Simulation summary

[r²SCAN] La8Zn2Ga (C2/m): Ga 4s orbital occupancy per atom = 1.2, E_F-referenced center of mass of the occupied Ga 4s partial DOS = -5.94 eV, Ga 4p orbital occupancy per atom = 2.1, E_F-referenced center of mass of the occupied Ga 4p partial DOS = -1.46 eV
[r²SCAN] BaSr4Ca8 (C2/m): Ba 5p orbital occupancy per atom = 6.0, E_F-referenced center of mass of the occupied Ba 5p partial DOS = -14.46 eV
[r²SCAN+rVV10] SbS6IF6 (P2/c): Sb 5s orbital occupancy per atom = 0.6, antimony 5s band centre (filled states only, valence band top at zero) = -9.19 eV, Sb 5p orbital occupancy per atom = 0.8, antimony 5p band centre (filled states only, valence band top at zero) = -6.00 eV, S 3p orbital occupancy per atom = 3.7, sulfur 3p band centre (filled states only, valence band top at zero) = -3.40 eV
[r²SCAN] BaBiO(AsO4) (P-1): Ba 5p orbital occupancy per atom = 5.9, barium 5p band centre (filled states only, valence band top at zero) = -10.24 eV, Bi 6s orbital occupancy per atom = 1.7, bismuth 6s band centre (filled states only, valence band top at zero) = -7.81 eV, Bi 6p orbital occupancy per atom = 1.4, bismuth 6p band centre (filled states only, valence band top at zero) = -3.02 eV